DFT results

crystal  case  theory  remark  result
a Ga vacancy near the interface of SiO2 on the polar faces of GaN  1.2 Å into the GaN from interface 2, the N face, (000-1), of GaN against SiO2, at a site bonded to 4 N  HSE  one site in one model; includes a wider rearrangement of the stack; not converged with the cell's size; this method missed its lab check  defect level (+2/+1) above E<sub>V</sub> of a-SiO<sub>2</sub> 2.52 eV; thermodynamic transition level (+2/+1), energy below the conduction band minimum of amorphous SiO<sub>2</sub> 4.95 eV; E(+1/0) − E<sub>V</sub>, with E<sub>V</sub> of GaN 1.59 eV; E<sub>c</sub> − E(+1/0), GaN 1.62 eV; defect level (+1/0) above E<sub>V</sub> of a-SiO<sub>2</sub> 2.65 eV; thermodynamic transition level (+1/0), energy below the conduction band minimum of amorphous SiO<sub>2</sub> 4.83 eV
V_C near the polar-face nitrided SiO<sub>2</sub>–4H-SiC interface  3.2 Å into the 4H-SiC from interface 2, the C face, (000-1), of 4H-SiC against nitrided SiO2, at a site bonded to 4 Si  HSE  one site in one model; includes a wider rearrangement of the stack; the carrier is trapped on other atoms nearby; involves a charge that breaks a bond of the interface's own; this method missed its lab check  defect level (0/-1) above E<sub>V</sub> of a-SiO<sub>2</sub> 4.79 eV; thermodynamic transition level (0/-1), energy below the conduction band minimum of amorphous SiO<sub>2</sub> 2.69 eV
interstitial H near the SiO<sub>2</sub>/Ge(001) interface  bonded to 2 Ge (charge +1) or 1 Ge (charge -1), 7.2 Å into Ge from interface 2  HSE  one site in one model; a metastable level; this method missed its lab check  defect level (0/-1) above E<sub>V</sub> of a-SiO<sub>2</sub> 4.01 eV; thermodynamic transition level (0/-1), energy below the conduction band minimum of amorphous SiO<sub>2</sub> 3.46 eV
interstitial H near the interface of orthorhombic Hf0.5Zr0.5O2(100) on amorphous SiO2  1.8 Å into the amorphous SiO2 from interface 1, bonded to 1 O at charge +1, bonded to 1 Si at charge -1  HSE  one site in one model; a metastable level; the H stays a proton, with its electrons on the stack's own atoms; this method missed its lab check  defect level (0/-1) above E<sub>V</sub> of a-SiO<sub>2</sub> 2.86 eV; thermodynamic transition level (0/-1), energy below the conduction band minimum of amorphous SiO<sub>2</sub> 4.61 eV